First-principles data

| formula | symmetry | case | theory | result |
|---|---|---|---|---|
| orthorhombic intermetallic Zr₂Al₃ | Fdd2, #43 | In substituting for Al (In_Al) (10-fold site), 1 in 18 | r2SCAN | unit-cell parameter a 9.620 Å; b-axis length 14.02 Å; lattice parameter c 5.579 Å; average distance from the impurity site to the 10 nearest atoms 2.935 Å; relative change in volume per atom 1.010 % |
| C15 NbCr₂ | - | Ga substituting for Nb (Ga_Nb), 1 in 8 | r2SCAN | unit-cell parameter a 6.883 Å; average distance from the impurity site to the 16 nearest atoms 2.855 Å; relative change in volume per atom -1.313 % |
| C16 Al₂Cu | - | Ta substituting for Cu (Ta_Cu), 12.5% Ta | r2SCAN | unit-cell parameter a 6.066 Å; lattice parameter c 4.891 Å; average distance from the impurity site to the 10 nearest atoms 2.657 Å; relative change in volume per atom 4.184 % |
| tetragonal intermetallic Ag₉In₂Bi | P4/mmm, #123 | - | r2SCAN | unit-cell parameter a 4.222 Å; lattice parameter c 12.82 Å |